Calculated properties

## CoSe, isolated sheet, 180°-twisted bilayer, Se-on-Co stacking
HSEsol results
remark: doubtful
work function Φ: 4.69 eV

## TiCo2Rh (P4/mmm, tetragonal)
MACE-MPA-0 (machine-learned potential) results
Voigt–Reuss–Hill shear modulus: 84.33 GPa
VRH Young's modulus: 219.2 GPa
C11: 288.6 GPa
C12: 180.4 GPa
C13: 149.2 GPa
C33: 184.2 GPa

## Ir2In3 (P-3m1)
AM05 results
density of electronic states g(E) within roughly 0.4 eV on either side of the Fermi level: 0.550 states/eV per atom

## Cu2InAlS2TeSe (P1), 1 + 1 superlattice
DFT (r2SCAN) results
direction-averaged hole mass mh (harmonic mean): 0.406 m₀

## HfTiI5Br (Cm, monoclinic), (1+1) SL
rev-vdW-DF2+SOC results
remark: doubtful: the k-mesh, or the interpolation on it, may be too coarse
max. atomic spin moment ms: 0.667 μB

## CaLaCu2Si2Ge2 (Cm, monoclinic), (2+2) SL
DFT (r2SCAN) results
atomic volume: 18.9 Å³ per atom

## Ta2WTi (P4/mmm, tetragonal)
DFT (PBEsol) results
C33: 244.5 GPa
C44: 39.35 GPa
highest phonon frequency at q = 0 for the cell used in the calculation: 240.8 cm⁻¹
isotropic Poisson ratio (VRH): 0.389
polycrystalline longitudinal sound velocity: 4.168 km s⁻¹
transverse acoustic velocity vT in polycrystalline form: 1.774 km s⁻¹

## CrPt (P4/mmm, tetragonal)
optB86b-vdW results
magnetic moment per atom: 0.39 μ_B/atom

## Y4PdAuPb2 (P-1, triclinic), (2+2) SL
DFT (PBEsol) results
atomic volume: 25.2 Å³ per atom

## cubic Laves phase ScAl2
SevenNet-0 (machine-learned potential) results
atomic volume: 18.2 Å³ per atom

## TiNbCo4 (F-43m), 1 + 1 superlattice
SevenNet-0 (machine-learned potential) results
Voigt–Reuss–Hill shear modulus: 54.69 GPa
VRH Young's modulus: 150.1 GPa
highest phonon frequency at q = 0 for the cell used in the calculation: 357.7 cm⁻¹
isotropic Poisson ratio (VRH): 0.372
polycrystalline longitudinal sound velocity: 5.683 km s⁻¹
transverse acoustic velocity vT in polycrystalline form: 2.564 km s⁻¹

## MgLa2N2 (I4/mmm, tetragonal)
PET-OMAD-S (machine-learned potential) results
C44: 19.87 GPa
isotropic Poisson ratio (VRH): 0.355
polycrystalline longitudinal sound velocity: 4.535 km s⁻¹
transverse acoustic velocity vT in polycrystalline form: 2.147 km s⁻¹
θD^el: 268.0 K